Computed values

Calculations on PdCu2Ga in P4/mmm with HSE06 yield a K0 of 142 GPa.
With HSE06, we obtain for MnAu3S4 in I-42m (remark: doubtful) a Γ-point frequency of the computational cell's topmost phonon branch of 300.1 cm-1.
With PBEsol, we obtain for TiMoGe4 in C2/m a ΔEf of -0.33 eV per atom.
With PET-OMat-S+D3(BJ) (machine-learned potential), we obtain for NaLiSe in P4/nmm a K0 of 34 GPa.
With HSE06, we obtain for RbSnH in P21/m (at the lattice parameters of KSnH) a calculated Eg (direct) of 1.077 eV.
With r2SCAN, we obtain for β-SrBr2 in Fm-3m a Γ-point frequency of the computational cell's topmost phonon branch of 136.6 cm-1.
Calculations on CuHg2GaTeSe2S in P1 with HSE06 yield a ΔEf of -0.42 eV per atom.
Calculations on Zr3WSSe7 in Pm (on the lattice of Mo3WSSe7) with r2SCAN yield an electronic density of states near the Fermi level (within about 0.4 eV) of 0.435 states/eV per atom.
With PBEsol, we obtain for MgCu2Se2 in P-3m1 a harmonic mean of the directional hole effective masses of 0.592 m₀, a G_VRH of 32.18 GPa, a modulus of elasticity (Hill average) of 84.87 GPa, an elastic tensor component C11 of 119.4 GPa and an elastic tensor component C12 of 63.66 GPa.
Calculations on Nb3Rh in Pm-3n (-0.5% uniaxial strain along [110]) with PBEsol yield an electronic density of states near the Fermi level (within about 0.2 eV) of 0.789 states/eV per atom, an elastic strain energy of 0.273 meV atom⁻¹ and a uniaxial stress (tension positive) of -1.062 GPa.
Calculations on CdSb-type ZnAs (at a pressure of 4 GPa) with r2SCAN yield a d_max from As to its first coordination shell of 2.624 Å and a relative volume change of -4.798 %.
With WC, we obtain for SrCu2Sn2 in C2/m a ΔEf of -0.37 eV per atom.
Calculations on Ta3GaC2 in P63/mmc with PBEsol yield a ΔEf of -0.65 eV per atom.
Calculations on Hf2S3Te in P3m1 with MGGAC yield an electronic density of states near the Fermi level (within about 0.2 eV) of 0.155 states/eV per atom.
With HSE06, we obtain for La2Cu2Sn in Cmmm a lowest ω_opt(Γ) (< 0 if imaginary) of 65.03 cm-1.
Calculations on alpha-AgGaO2 in R-3m (-3% uniaxial strain along [1-100]) with BEEF-vdW yield a calculated Eg (direct) of 1.567 eV. Experiment gives unstrained AgGaO2 (β, cristobalite structure, Pna21) a band gap of 2.18 eV.
Calculations on Be4SeO7 in F-43m with r2SCAN+D3(BJ) yield a calculated Eg (direct) of 0.750 eV.
Calculations on Pb2CuO2F2 in I4/mmm with LDA yield an electronic density of states near the Fermi level (within about 0.2 eV) of 0.136 states/eV per atom.
With HSE06, we obtain for BaAu4ZnIn in I-4m2 a K0 of 75 GPa.
Calculations on Se in C2/m with PET-MAD-S 1.6+D3(BJ) (machine-learned potential) yield a lowest ω_opt(Γ) (< 0 if imaginary) of -85.53 cm-1.
With r2SCAN+rVV10, we obtain for NaScGeO4 in I-4 a V/N of 15.8 Å^3/atom.
With GW (G₀W₀@HSE06), we obtain for Rb2CuAuC4 in Pmmm (at a pressure of 0.5 GPa) a calculated Eg (direct) of 3.681 eV.
Calculations on YAu2Si2 in I4/mmm with vdW-DF3-opt2 (remark: without LO-TO splitting) yield a maximum zone-center phonon frequency (no LO-TO splitting) of 484 cm-1.
With RPA@r2SCAN, we obtain for CdI2-type SiS2 a ΔE (vs. I-42d phase) of 78.60 meV atom⁻¹.